We ran MACE-MPA-0 (machine-learned potential) on Ni3Fe (C2/m) (+0.5% biaxial strain in the (001) plane) and found that its energy relative to the unstrained cell is 0.489 meV/atom and its mean in-plane stress, positive in tension is 1.385 GPa.

When Na$_{2}$O (Fm$\bar{3}$m, no. 225) (+1.2% strain applied along the [111] axis) is calculated with LDA, the energy relative to the unstrained cell is 0.433 meV/atom and the uniaxial stress, positive in tension is 0.887 GPa.

When SrI2 (Pnma) (-1.5% uniaxial strain along [100]) is calculated with GGA-PBE, the energy relative to the unstrained cell is 0.565 meV/atom and the uniaxial stress, positive in tension is -0.254 GPa.

We ran PET-OMat-S (machine-learned potential) on In$_{4}$As$_{3}$Sb (Amm2, no. 38) ((001) in-plane biaxial strain of -4.5%) and found that its energy relative to the unstrained cell is 26.26 meV/atom and its mean in-plane stress, positive in tension is -3.090 GPa.